Calculated properties

With r2SCAN+rVV10, we obtain for amorphous Se0.56Ge0.27Te0.17 (remark: a learned potential made the glass) an average BEC of Ge of 2.43 e, an average BEC of Se of -1.19 e and an average BEC of Te of 0.09 e.

With r2SCAN+rVV10, we obtain for amorphous silicon zirconium boron oxynitride (Si0.69Zr0.24B0.07O1.196N0.513) (remark: a learned potential made the glass) an average BEC of B of 2.17 e, an average BEC of N of -2.33 e, an average BEC of O of -1.95 e, an average BEC of Si of 3.35 e and an average BEC of Zr of 4.45 e.